DFT results

| compound | symmetry | system | functional | remark | total spin moment ms of the cell [Bohr magnetons] | largest local magnetic moment (spin contribution) [Bohr magnetons] |
|---|---|---|---|---|---|---|
| BGa3P4 | Amm2, orthorhombic | neutral phosphorus self-interstitial, 32-atom cell | PBEsol | doubtful: the moment doesn't fit the electron count, so bands are partly filled on this k-mesh | 0.603 | 0.076 |
| HfV2O7 (hafnium pyrovanadate) | Pa-3, cubic | scandium-for-hafnium substitution, 1 in 4 | r²SCAN+rVV10 | - | 1 | 0.078 |